With r²SCAN, we obtain for a-InGaZnO4 with interstitial F (charge state -1, F⁻ ion bound to one Zn at 1.96 Å and one Ga at 2.00 Å) (remark: a learned potential made the glass) a highest harmonic frequency from a partial Hessian of the defect atoms only of 410 1/cm and a net atomic charge of that F from Bader analysis of -0.80 e. Calculations on one F atom replacing one O atom in amorphous In-Ga-Zn oxide (In:Ga:Zn atomic ratio 1:1:4) (charge -1, as a fluoride ion, with two electrons trapped near it, with F bonded to Zn at 1.99 Å, Zn at 2.01 Å, Ga at 2.23 Å) with r²SCAN (remark: a learned potential made the glass; in a larger cell the conduction band may take its electrons) yield a highest harmonic frequency from a partial Hessian of the defect atoms only of 375 1/cm and a net atomic charge of that F from Bader analysis of -0.79 e. Calculations on one Cl atom replacing one O atom in amorphous In-Ga oxide (In:Ga atomic ratio 2:1) (charge +1, as a chloride ion, with Cl bonded to Ga at 2.30 Å, Ga at 2.63 Å, In at 2.64 Å, In at 2.78 Å) with r²SCAN (remark: a learned potential made the glass) yield a highest harmonic frequency from a partial Hessian of the defect atoms only of 264 1/cm and a net atomic charge of that Cl from Bader analysis of -0.63 e. Calculations on one Cl atom replacing one O atom in amorphous In-Ga-Zn oxide (In:Ga:Zn atomic ratio 3:1:1) (charge +1, as a chloride ion, with Cl bonded to Zn at 2.30 Å, In at 2.48 Å, Zn at 2.56 Å) with r²SCAN (remark: a learned potential made the glass) yield a highest harmonic frequency from a partial Hessian of the defect atoms only of 307 1/cm and a net atomic charge of that Cl from Bader analysis of -0.63 e. With r²SCAN, we obtain for one Cl atom replacing one O atom in amorphous In-Ga oxide (In:Ga atomic ratio 3:1) (charge +1, as a chloride ion, with Cl bonded to Ga at 2.42 Å, In at 2.50 Å, Ga at 2.55 Å, In at 2.81 Å) (remark: a learned potential made the glass) a highest harmonic frequency from a partial Hessian of the defect atoms only of 296 1/cm and a net atomic charge of that Cl from Bader analysis of -0.65 e. With r²SCAN, we obtain for N on O's site in amorphous In-Ga oxide (In:Ga = 1:2) (charge -1, as a nitride ion, with N bonded to Ga at 1.87 Å, Ga at 1.92 Å, Ga at 1.94 Å, In at 2.11 Å) (remark: a learned potential made the glass) a highest harmonic frequency from a partial Hessian of the defect atoms only of 732 1/cm and a net atomic charge of that N from Bader analysis of -1.66 e. With r²SCAN, we obtain for interstitial O in a non-crystalline In-Ga-Zn mixed oxide (In:Ga:Zn = 1:3:2 by moles of metal) (charge -2, as an oxide ion, with O bonded to Ga at 1.86 Å, Ga at 2.02 Å, In at 2.16 Å) (remark: a learned potential made the glass) a highest harmonic frequency from a partial Hessian of the defect atoms only of 631 1/cm and a net atomic charge of that O from Bader analysis of -1.34 e. With r²SCAN, we obtain for one Cl atom replacing one O atom in amorphous In-Ga oxide (In:Ga atomic ratio 1:1) (charge -1, as a chloride ion, with two electrons trapped near it, with Cl bonded to In at 2.55 Å, Ga at 2.57 Å, In at 2.62 Å) (remark: a learned potential made the glass; in a larger cell the conduction band may take its electrons) a highest harmonic frequency from a partial Hessian of the defect atoms only of 239 1/cm and a net atomic charge of that Cl from Bader analysis of -0.64 e. Calculations on interstitial F in a non-crystalline In-Ga-Zn mixed oxide (In:Ga:Zn = 1:3:6 by moles of metal) (charge -1, as a fluoride ion, with F bonded to Zn at 2.11 Å, In at 2.15 Å, Zn at 2.35 Å) with r²SCAN (remark: a learned potential made the glass) yield a highest harmonic frequency from a partial Hessian of the defect atoms only of 379 1/cm and a net atomic charge of that F from Bader analysis of -0.81 e. With r²SCAN, we obtain for N on O's site in amorphous In-Ga-Zn oxide (In:Ga:Zn = 2:1:2) (charge -1, as a nitride ion, with N bonded to Ga at 1.85 Å, Ga at 1.87 Å, Zn at 1.94 Å, Zn at 2.07 Å) (remark: a learned potential made the glass) a highest harmonic frequency from a partial Hessian of the defect atoms only of 815 1/cm and a net atomic charge of that N from Bader analysis of -1.60 e. Calculations on amorphous indium gallium oxide (In:Ga = 1:5 in atomic ratio) with interstitial fluorine (q = -1, Ga–F–Ga bridging fluoride, bond lengths 2.03 and 2.09 Å) with r²SCAN (remark: a learned potential made the glass) yield a highest harmonic frequency from a partial Hessian of the defect atoms only of 383 1/cm and a net atomic charge of that F from Bader analysis of -0.80 e. Calculations on one F atom replacing one O atom in amorphous In-Ga-Zn oxide (In:Ga:Zn atomic ratio 1:2:1) (charge +1, as a fluoride ion, with F bonded to Ga at 1.95 Å, Zn at 2.13 Å, In at 2.29 Å) with r²SCAN (remark: a learned potential made the glass) yield a highest harmonic frequency from a partial Hessian of the defect atoms only of 398 1/cm and a net atomic charge of that F from Bader analysis of -0.79 e. Calculations on one Cl atom replacing one O atom in amorphous In-Ga-Zn oxide (In:Ga:Zn atomic ratio 3:2:1) (charge -1, as a chloride ion, with two electrons trapped near it, with Cl bonded to In at 2.53 Å, Ga at 2.54 Å, In at 2.57 Å, In at 2.60 Å) with r²SCAN (remark: a learned potential made the glass) yield a highest harmonic frequency from a partial Hessian of the defect atoms only of 269 1/cm and a net atomic charge of that Cl from Bader analysis of -0.62 e. Calculations on interstitial O in a non-crystalline In-Ga-Zn mixed oxide (In:Ga:Zn = 1:1:2 by moles of metal) (charge -2, as an oxide ion, with O bonded to Ga at 1.91 Å, Ga at 1.94 Å, Zn at 2.01 Å, Zn at 2.01 Å) with r²SCAN (remark: a learned potential made the glass) yield a highest harmonic frequency from a partial Hessian of the defect atoms only of 597 1/cm and a net atomic charge of that O from Bader analysis of -1.31 e. With r²SCAN, we obtain for a single N-for-O substitution in amorphous-phase In2O3 (charge -1, as a nitride ion, with N bonded to In at 2.13 Å, In at 2.15 Å, In at 2.15 Å, In at 2.35 Å) (remark: a learned potential made the glass) a highest harmonic frequency from a partial Hessian of the defect atoms only of 603 1/cm and a net atomic charge of that N from Bader analysis of -1.53 e. With r²SCAN, we obtain for interstitial O in amorphous In-Zn oxide (In:Zn = 5:1) (charge -2, as an oxide ion, with O bonded to In at 2.15 Å, In at 2.24 Å, In at 2.25 Å, In at 2.36 Å) (remark: a learned potential made the glass) a highest harmonic frequency from a partial Hessian of the defect atoms only of 521 1/cm and a net atomic charge of that O from Bader analysis of -1.30 e. With r²SCAN, we obtain for amorphous indium zinc oxide (In:Zn = 1:3 in atomic ratio) with interstitial fluorine (charge -1, as a fluoride ion, with F bonded to Zn at 2.04 Å, In at 2.31 Å, Zn at 2.36 Å) (remark: a learned potential made the glass) a highest harmonic frequency from a partial Hessian of the defect atoms only of 335 1/cm and a net atomic charge of that F from Bader analysis of -0.81 e. With r²SCAN, we obtain for one N atom replacing one O atom in amorphous In-Zn oxide (In:Zn atomic ratio 1:1) (charge q = -1, nitride species, bond distances in Å: N-Zn 1.90, N-In 2.12, N-In 2.13, N-In 2.13) (remark: a learned potential made the glass) a highest harmonic frequency from a partial Hessian of the defect atoms only of 698 1/cm and a net atomic charge of that N from Bader analysis of -1.54 e. With r²SCAN, we obtain for amorphous gallium zinc oxide (Ga:Zn = 1:1 in atomic ratio) with interstitial fluorine (charge -1, as a fluoride ion, with F bonded to Zn at 1.96 Å, Ga at 1.98 Å, Zn at 2.22 Å) (remark: a learned potential made the glass) a highest harmonic frequency from a partial Hessian of the defect atoms only of 409 1/cm and a net atomic charge of that F from Bader analysis of -0.79 e. With r²SCAN, we obtain for amorphous indium zinc oxide (In:Zn = 1:5 in atomic ratio) with interstitial oxygen (charge -2, as an oxide ion, with O bonded to Zn at 2.12 Å, Zn at 2.15 Å, In at 2.15 Å, In at 2.18 Å, Zn at 2.20 Å) (remark: a learned potential made the glass; in a larger cell the conduction band may take its electrons) a highest harmonic frequency from a partial Hessian of the defect atoms only of 496 1/cm and a net atomic charge of that O from Bader analysis of -1.32 e. Calculations on interstitial F in a non-crystalline In-Ga-Zn mixed oxide (In:Ga:Zn = 2:1:3 by moles of metal) (defect charge -1, fluoride anion with In–F bonds of 2.15 Å, 2.17 Å and 2.62 Å) with r²SCAN (remark: a learned potential made the glass) yield a highest harmonic frequency from a partial Hessian of the defect atoms only of 423 1/cm and a net atomic charge of that F from Bader analysis of -0.80 e. With r²SCAN, we obtain for N on O's site in amorphous Ga-Zn oxide (Ga:Zn = 1:5) (charge -1, as a nitride ion, with N bonded to Ga at 1.79 Å, Ga at 1.82 Å, Zn at 1.90 Å) (remark: a learned potential made the glass) a highest harmonic frequency from a partial Hessian of the defect atoms only of 831 1/cm and a net atomic charge of that N from Bader analysis of -1.61 e. Calculations on F on O's site in amorphous In-Ga-Zn oxide (In:Ga:Zn = 5:1:6) (charge -1, as a fluoride ion, with two electrons trapped near it, with F bonded to In at 2.21 Å, In at 2.23 Å, In at 2.37 Å) with r²SCAN (remark: a learned potential made the glass; in a larger cell the conduction band may take its electrons) yield a highest harmonic frequency from a partial Hessian of the defect atoms only of 362 1/cm and a net atomic charge of that F from Bader analysis of -0.82 e. Calculations on one added water molecule (whole or as two hydroxyls) in amorphous In-Zn oxide (In:Zn = 1:2) (charge 0, as two hydroxyls, with O bonded to Zn at 2.02 Å, In at 2.15 Å, In at 2.26 Å, and O bonded to Zn at 2.01 Å, Zn at 2.04 Å, In at 2.16 Å) with r²SCAN (remark: a learned potential made the glass) yield a highest harmonic frequency from a partial Hessian of the defect atoms only of 3468 1/cm and a mean atoms-in-molecules (AIM) charge of that oxygen of -1.28 e.